We ran HSE12 on Ta-site Sr (site 1 of 2) in 6R-TaSe$_{2}$ (1 in 8) and found that its density of states within about 0.4 eV of the Fermi level is 0.289 states/eV per atom.